DFT results

formula & space group & case & method & result \\
\hline
CaMg6Zn6 & P6/mmm, #191 & - & HSE & electronic density of states near the Fermi level (within about 0.4 eV) 0.268 states/eV per atom \\
MgHfZrZn & P4mm & (110) surface, 8.7 Å film & r2SCAN+SOC & surface energy 1.54 J/m^2 \\